compound & space group & functional & remark & result \\
\hline
V5Ga2C3 & #166 & PET-OMat-S (machine-learned potential) & - & elastic tensor component C44 147.6 GPa; polycrystalline Poisson's ratio ν (Hill average) 0.211; vL (polycrystal) 7.350 km s⁻¹; transverse wave speed cT in a polycrystalline solid 4.447 km s⁻¹; θD from the mean sound velocity 649.4 K \\
TiSn2S4Se2 & #12 & r2SCAN+rVV10 & - & formation energy from the elements -0.79 eV/atom \\
ordered Sc4Sn0.5Ge1.5N & #38 & HSE06 & doubtful: it includes the strain energy of another functional's geometry & formation energy from the elements -1.17 eV/atom \\
Y6OsO12 & #148 & MACE-MPA-0 (machine-learned potential) & - & polycrystalline shear modulus in the Voigt-Reuss-Hill approximation 62.42 GPa; Young's modulus E in the Hill approximation 162.8 GPa; elastic tensor component C11 211.4 GPa; elastic tensor component C12 105.6 GPa; elastic tensor component C13 91.03 GPa; elastic tensor component C33 246.1 GPa \\